First-principles data

| crystal | space group | system | method | mean atomic volume [Å^3/atom] |
|---|---|---|---|---|
| Ge2CSe6 | C222 | at 3 GPa | DFT-LDA | 28 |
| Al1 Hg1 In1 | F-43m | - | GGA-PBE | 25 |